tetragonal rutile SnO₂, defect pair of a N substitutional on O and a N substitutional on O, charge +1, spin 1/2, about C1 symmetry, nucleus: Sn with 4 O at 1.96 to 2.08 Å and 2 N at 2.09 to 2.14 Å, 2.09 Å from the atom with the most spin | PBEsol on HSE06 geometries (remark: this charge is never the stable one; the isotropic part lacks core polarization) | isotropic component of the tin-119 hyperfine tensor: 233 MHz | anisotropic ¹¹⁹Sn hyperfine coupling constant b (A∥ = a + 2b): -16.5 MHz